DFT results

DFT (PBE) gives Mg$_{3}$Ti$_{2}$O$_{7}$ in Cmc2$_{1}$ (biaxially strained by +2.4% in the (001) plane, cell otherwise fixed) (remark: doubtful) a directionally averaged hole effective mass (harmonic mean) of 1.193 m_e.